We ran DFT-PBEsol on TaNb2O6 [No. 136] and found that its average DOS within approximately ±0.4 eV of the Fermi level is 0.338 states/eV per atom, its isotropic shear modulus μ (Hill approximation) is 103.7 GPa, its isotropic Young's modulus in the Voigt–Reuss–Hill (VRH) scheme is 272.8 GPa, its single-crystal elastic constant C11 is 335.1 GPa, its single-crystal elastic constant C12 is 255.2 GPa and its single-crystal elastic constant C13 is 163.7 GPa.
We ran BEEF-vdW on Ni3Zn [No. 221] and found that its net magnetic moment μ is 0.30 μ_B/atom.
We ran DFT (r2SCAN) on a vanadium dopant on a Si site in AgCuCdSiTe4 [No. 82] (substituted fraction x = 1/5) and found that its total magnetic moment per cell is 1 μB and its largest local spin magnetic moment μ_spin is 1.718 μB.
When neutral V_Rh (site 1 of 2) in LaSc5Rh4 [No. 123] (periodic cell with 40 atoms) is calculated with DFT (r2SCAN), the average outward breathing displacement of the defect's nearest neighbours is -0.006 Å and the largest displacement of a host atom is 0.272 Å.
When LaRh2B2N [No. 139] is calculated with hybrid DFT (HSE06), the average DOS within approximately ±0.4 eV of the Fermi level is 0.129 states/eV per atom.
When the (11-20) surface plane of ordered AlP0.75As0.25 [No. 156] (5.8 Å thick film) is calculated with DFT (r2SCAN), the calculated band gap is 1.55 eV.
We ran DFT-PBEsol on the (11-20) surface plane of PbCd2STe2 [No. 156] (11.7 Å thick film) and found that its calculated band gap is 1.50 eV.
When the (100) surface of In3B2PAs4 [Imm2] (7.6 Å film) is calculated with r²SCAN+D4, the average DOS within approximately ±0.2 eV of the Fermi level is 0.099 states/eV per atom.